First-principles data

r2SCAN predicts that Na2ZrSiO5 (P21/c) has a m_h* along b of 0.55 m_e. r2SCAN+rVV10 predicts that SnSb2Te4 (Cmcm) has a Te 5s orbital occupancy per atom of 1.8, an occupied Te 5s band center relative to the Fermi level of -11.15 eV, a Te 5p orbital occupancy per atom of 4.3 and an occupied Te 5p band center relative to the Fermi level of -2.61 eV. HSE06 predicts that Rb₂CeErSe₄ (P2/m, #10) (remark: 4f levels left out) has a calculated minimum vertical gap between the valence and conduction bands of 2.85 eV. r2SCAN+U gives CoP₄O₁₁ (P1̄, #2) a magnetic moment per atom of 0.19 μB/atom.